DFT results

| formula | symmetry | case | functional | remark | result |
|---|---|---|---|---|---|
| Ac3Ca | P6_3/mmc, #194 | - | r²SCAN | - | density 6.61 g/cm³; cohesive energy 3.13 eV/atom |
| ZrLa3O | Pm-3m, #221 | - | GGA-PBEsol | - | net moment 0.0 μB/atom |
| InCd2LiS4 | Pmn2_1, #31 | elements: metals | r²SCAN | - | energy of the cheapest swap of two unlike atoms 0.26 eV |
| Cu3IrY2 | P2_1/m, #11 | no spin | r²SCAN | - | energy of formation -0.4 eV/atom |
| MgAg2GeO4 | Pc, #7 | - | a search for surface states (r2SCAN+rVV10) | may differ on a face or cut of like energy; a learned potential puts a cut that couldn't be used 0.06 J/m² lower | computed part of the gap that surface states fill 0.35 eV; computed reach of filled surface states into the gap 0.35 eV; computed reach of empty surface states into the gap 0.00 eV |
| CdInCrS4 | Imma | - | r²SCAN | - | largest atomic moment 2.79 μB; magnetisation 0.00 T; lead of parallel spins over the best other order -9 meV per magnetic atom |
| AuBaAs | P6_3/mmc, #194 | (10-12) facet | r²SCAN | on (10−12), next to As, Au and Ba | energy of N2's fragments side by side in r2SCAN 1.80 eV |
| PbAgSbTe3 | P3m1, #156 | - | r2SCAN+rVV10 | - | density 7.53 g/cm³; energy above competing phases 30 meV/atom; cohesive energy 2.95 eV/atom |